Simulation summary

compound & space group & case & method & result \\
\hline
ordered Mg$_{0.5}$Hg$_{0.5}$O & No. 166 & - & r2SCAN+rVV10 & formation energy -1.74 eV/atom \\
CrGeO$_{4}$ & No. 109 & - & r2SCAN+U & maximum on-site magnetic moment 1.84 μ_B; magnetisation μ$_{0M}$ 0.41 T; spin polarization ratio at the Fermi energy (absolute value) 100 %; lowest energy among non-FM spin configurations, referenced to FM 30 meV per magnetic atom \\
stronalsite (Na$_{2}$SrAl$_{4}$Si$_{4}$O$_{16}$) & - & neutral missing oxygen atom & r2SCAN & change in net magnetic moment per vacancy 0.00 μ_B \\
Li$_{5}$InSn & No. 160 & - & r2SCAN & bulk modulus K 30 GPa \\
Co$_{2}$Ta$_{9}$S$_{6}$ & No. 189 & - & r2SCAN+rVV10 & ρ 10.74 g cm⁻³; cohesion energy 6.92 eV/atom; D(E$_{F}$) 0.367 per eV per atom \\
Ga$_{2}$AlN$_{3}$ & No. 36 & - & r2SCAN & optical dielectric constant calculated with r2SCAN 4.95 \\
Y$_{2}$AgS & No. 63 & neutral missing silver atom, Ag-rich & r2SCAN & formation enthalpy 0.94 eV \\
antiperovskite Mg$_{3}$SbN & - & - & r2SCANh & formation energy -0.77 eV/atom \\
Ag4Ir3Re(SO4)8 & P-1 & - & r2SCAN & calculated band gap 0.73 eV \\
BaErAgS3 & C2/m & - & a fit to the RPA's screening (on r2SCAN's bands) & reciprocal screening length 1.28 Å⁻¹ \\
Cu$_{24}$PdTi$_{4}$Mo$_{3}$Se$_{32}$ & No. 121 & - & r2SCAN & bulk modulus K 36 GPa \\
Mg$_{4}$Sb$_{2}$O$_{9}$ & No. 165 & - & r2SCAN & mean atomic volume 10.7 A^3/atom \\
Cu2CdGeTe4 & I-42m & interstitial Al & the study of a defect (r2SCAN+rVV10, against HSE06's band edges) & defect formation energy (DFE) with E$_{F}$ at the center of the band gap, under defect-favoring growth conditions 2.83 eV; midgap interstitial formation energy E$_{form}$ relative to the elemental phase 1.62 eV \\
Ni$_{4}$CuZn$_{3}$ & No. 139 & - & r2SCAN & formation energy -0.18 eV/atom \\
Sc$_{5}$Si$_{6}$ & No. 65 & (111) surface & r2SCAN & surface energy per unit area 1.19 J m⁻² \\
Ni7PdSi8 & P-1 & (20-1) surface, no spin & r2SCAN & work function 4.71 eV \\